First-principles data

RPA@r²SCAN gives rhombohedral Sc₂CI₂ in R3̄m (initialized in the C2/m phase) a total-energy difference E − E_P3̄m1 of -5.02 meV/atom.
RPA@r²SCAN predicts that tetragonal nickel dioxide (NiO₂) in I4₁/amd has a total-energy difference E − E_P3̄m1 of 266.5 meV/atom.